[DFT-PBE] InGa4Al3Sb4As4 [Pm] (remark: doubtful: it includes the strain energy of another functional's geometry): ΔH_mix relative to InGa4Al3As8 (Pm) and InGa4Al3Sb8 (Pm) = 29.18 meV/atom